Calculated properties

2×1-reconstructed (100) face of silicon with one hydrogen atom chemisorbed on every dimer atom, band of the antisymmetric C-H stretch of CH3 bonded to N (one mode per cell) at the reacting site after the step Si-H* + Hf(NEtMe)4 → Si-NEtMe* + HfH(NEtMe)3, 1.2 nm² surface cell / r²SCAN+rVV10 (remark: not checked against measurements; the product may have lower forms) / surface-normal component of the infrared intensity per cell: 3.9 km/mol
the reaction AlH(CH3)2* → Al(CH3)2* + H* on Al/Rh-terminated RhAl(110) precovered with 3.0 CH2CHCH2 per nm², 1.01 nm² cell / optB88-vdW//rev-vdW-DF2 (remark: the same calculation in rev-vdW-DF2 missed its lab check on clean surfaces' barriers; the clean surface's value is doubtful) / difference in gas-referenced transition-state energy between the covered and clean surfaces (covered − clean): 0.13 eV
Hf(N(CH3)2)2CpN adsorbed on Hf/N-terminated HfN(100) / rev-vdW-DF2 (remark: this method missed its lab check) / reaction energy to form it from solid hafnium and gaseous CH4, NH3 and H2: 4.39 eV
hafnon (hafnium silicate), Y_Hf-Si_Hf complex, charge -2, spin 1/2, about C1 symmetry, nucleus: O with 2 Si at 1.65 to 1.75 Å and 1 Hf at 2.31 Å, 1.75 Å from the atom with the most spin / PBEsol on HSE06 geometries / isotropic ¹⁷O hyperfine constant A_iso: -72.9 MHz / anisotropic ¹⁷O hyperfine coupling constant b (A∥ = a + 2b): -7.06 MHz / e²qQ/h for ¹⁷O: -4.56 MHz / ∫(ρ↑ − ρ↓) dV over the atom's Voronoi cell: 0.048 electrons
interstitial Ru in amorphous Y2O3, charge state +1, EF at midgap, averaged over the lowest-energy site of each cell / PBEsol on r²SCAN geometries (remark: not checked against measurements; a learned potential made the glass; the glass settled further in some cells) / solution energy referenced to bulk Ru: 3.01 eV / solution energy referenced to the isolated Ru atom: -4.76 eV
clean Ag(111), ordered monolayer of the thiol C11H24OS (R-SH → RS* + ½ H2, R = 11-hydroxyundecyl), 4.63 molecules per square nanometre, with 1 in the computational cell / BEEF-vdW on rev-vdW-DF2 geometries (remark: not checked against measurements; without the metal adatoms that real thiolates bind) / reaction energy per molecule relative to the uncoated surface and gas-phase molecules (negative = favorable): -1.05 eV
diffusion of the pair of substitutional Cl and a vacancy on Si sites along the (211) twin boundary in C11b WSi2 / DFT-r2SCAN (remark: not checked against measurements) / point-defect segregation energy from bulk WSi2 (negative if exothermic): -1.85 eV
the reaction Ti(C6H6)2(g) + 4 SiH3Cl(g) → TiSi2(s) + C6H6(g) + 2 SiCl2(g) + 3 C2H2(g) + 6 H2(g) / r²SCAN+rVV10//rev-vdW-DF2 (remark: this method missed its lab check, putting depositions too far uphill) / ΔEel for the reaction: 8.98 eV / ΔrG at 200 °C, pi = 1 bar for every gas: 3.89 eV / ΔrG at 300 °C, pi = 1 bar for every gas: 2.94 eV / ΔrG at 400 °C, pi = 1 bar for every gas: 1.98 eV